We ran PBEsol on orthorhombic Mg₈SeTe₇ (Fmm2) (-0.75% isotropic strain within the (100) plane) and found that its hole mass (harmonic mean over directions) is 0.429 m_e, its energy relative to the unstrained cell is 0.671 meV/atom and its mean in-plane stress, positive in tension is -0.428 GPa. We ran r2SCAN on tetragonal Zr₃GeO₈ (I4̄2m) (at a pressure of 1.5 GPa) and found that its hole mass (harmonic mean over directions) is 1.985 m_e. We ran LDA on trigonal PbMn₂Cl₆ (P3̄1m) and found that its hole mass (harmonic mean over directions) is 1.158 m_e, its largest spin moment on one atom is 4.255 μB, its magnetocrystalline anisotropy (positive for an easy axis) is -0.049 meV/atom, its magnetocrystalline anisotropy per volume (positive for an easy axis) is -0.316 MJ/m³ and its orbital moment of the most magnetic element is 0.009 μB. We ran r2SCAN on theta-Al2O3 (C2/m) (+2.4% uniaxial strain along [100]) and found that its hole mass (harmonic mean over directions) is 3.970 m_e, its energy relative to the unstrained cell is 3.449 meV/atom and its uniaxial stress, positive in tension is 5.205 GPa. We ran PBEsol on Rb2CaHgF6 (Fm-3m) (remark: doubtful) and found that its hole mass (harmonic mean over directions) is 1.557 m_e. When tetragonal Tl₃SeO₄F (I4/mcm) is calculated with LAK, the hole mass (harmonic mean over directions) is 0.880 m_e. When rhombohedral H₄PbAsCl₃ (R3) is calculated with SCAN+rVV10, the hole mass (harmonic mean over directions) is 0.218 m_e. When monoclinic SrTa₂Sb₂O₁₁ (Cm) is calculated with r2SCAN (remark: doubtful), the hole mass (harmonic mean over directions) is 7.584 m_e. We ran SOGGA on hexagonal Rn (P6₃/mmc) and found that its hole mass (harmonic mean over directions) is 1.705 m_e. When rhombohedral Cd₃ZnS₂Te₂ (R3m) is calculated with r2SCAN, the hole mass (harmonic mean over directions) is 0.293 m_e, the shear modulus (Hill average) is 17.58 GPa, the Young's modulus (Hill average) is 47.28 GPa, the elastic constant C11 is 79.82 GPa and the elastic constant C12 is 37.47 GPa. When tetragonal ZrTiS₄ (I4̄) is calculated with LDA+SOC, the hole mass (harmonic mean over directions) is 2.009 m_e. We ran r²SCAN+rVV10 on carbon dioxide-I (remark: doubtful) and found that its hole mass (harmonic mean over directions) is 5.198 m_e. When tetragonal AgAuZnSiS₄ (I4̄) (+2% equibiaxial strain in (001), other strain components zero) is calculated with GLLB-SC (remark: doubtful), the hole mass (harmonic mean over directions) is 1.050 m_e. We ran r2SCAN on MgCdZn2S4 (R3m) (+1.5% biaxial strain in the (0001) plane, other dimensions held) and found that its hole mass (harmonic mean over directions) is 0.575 m_e, its energy relative to the unstrained cell is 4.215 meV/atom and its mean in-plane stress, positive in tension is 2.176 GPa. We ran HSE06 on tetragonal RbNa₂VO₄ (I4̄2m) (with the lattice vectors of KNa₂VO₄) (remark: doubtful) and found that its hole mass (harmonic mean over directions) is 3.227 m_e. When Na2ZnSnSSe3 (Cm) is calculated with MS0 (remark: doubtful), the hole mass (harmonic mean over directions) is 0.945 m_e. We ran PBEsol on hexagonal strontium nickelate (P6₃/mmc) (+2.4% isotropic strain within the (112̄0) plane) (remark: doubtful) and found that its hole mass (harmonic mean over directions) is 3.409 m_e. We ran r2SCAN on orthorhombic MgAl₂Se₄ (Ama2) and found that its hole mass (harmonic mean over directions) is 0.851 m_e and its energy relative to the I-4 order is 38.56 meV/atom. When WMoSSe3 (P21/m) (at 0.5 GPa) is calculated with vdW-DF2, the hole mass (harmonic mean over directions) is 0.988 m_e. When trigonal HfSnPtS₆ (P3m1) is calculated with r²SCAN+D3(BJ), the hole mass (harmonic mean over directions) is 1.336 m_e. We ran r²SCAN+rVV10 on h-boron nitride (P6₃/mmc) (-1.5% isotropic strain within the (0001) plane) (remark: doubtful) and found that its hole mass (harmonic mean over directions) is 0.984 m_e. We ran rev-vdW-DF2 on monoclinic SbAs₃Se₆ (P2₁/m) and found that its hole mass (harmonic mean over directions) is 0.512 m_e. We ran AK13 on triclinic ZnGe₂O₅ (P1̄) and found that its hole mass (harmonic mean over directions) is 3.007 m_e. When Ca2CdO3 (P-3m1) is calculated with r2SCAN, the hole mass (harmonic mean over directions) is 0.846 m_e, the shear modulus (Hill average) is 66.36 GPa, the Young's modulus (Hill average) is 169.4 GPa, the elastic constant C11 is 222.8 GPa and the elastic constant C12 is 82.24 GPa.